Calculated properties

wurtzite ZnSe (space group P63mc) (under biaxial strain of +1% in the (0001) plane) was studied in r2SCAN (remark: doubtful: it includes the strain energy of another functional's geometry), where its energy relative to the unstrained structure equals -0.582 meV/atom.